First-principles data

Task: estimate the r²SCAN result for Al3 Au4 [I4/mmm].
Answer: lattice constant a 3.471 Å, lattice constant c 19.12 Å, density 12.53 g/cm³, mean distance to the nearest neighbour 2.629 Å and shortest distance between two atoms 2.594 Å

Q: What does HSE06 give for the (100) surface of Sr2ScO3F [P4/nmm] (6.0 Å film)?
A: The ionization potential is 4.72 eV.

Q: What does PET-OMAD-S (machine-learned potential) give for cadmium substituting for indium (Cd$_\text{In}$) in Ga5 In1 P6 [R3] (1 in every 4 substituted)?
A: The substitution energy is 0.72 eV.

Q: What does r²SCAN give for As2 B1 Ga1 [P3m1]?
A: The lattice constant a is 3.698 Å and the lattice constant c is 18.35 Å.